DFT results

When GaN(0001) at 3 F per 4 top-layer Ga, in which 5.7 N atoms per nm² have each been replaced by 3 F (cell area 1.05 nm²) is calculated with r²SCAN+rVV10 (remark: a rebuilt layer, which a real surface needn't reach; the polar slab has an unscreened field), the energy of the highest occupied electronic state in the slab's upper half, with the vacuum level at zero is -8.40 eV and the LUMO level of the upper half of the slab relative to vacuum is -5.55 eV.